{"compound": "PtZnO2", "space_group": "P4/nmm", "system": "sheet, 3 layers", "method": "DFT-LDA", "hole mass (harmonic mean over directions) [m_e]": 1.392}
{"compound": "rhombohedral Cl6 Ni1 Ti1", "space_group": "R3", "system": "2D sheet, number of layers: 1", "method": "DFT-LDA", "remark": "doubtful", "hole mass (harmonic mean over directions) [m_e]": 2.448}
{"compound": "delta-GaSe", "space_group": "P63mc", "system": "sheet, 3 layers", "method": "PBE+D3(BJ)", "hole mass (harmonic mean over directions) [m_e]": 1.773}
{"compound": "orthorhombic Ag1 Cu3 O2", "space_group": "Cmce", "method": "DFT (PBEsol)", "hole mass (harmonic mean over directions) [m_e]": 0.370}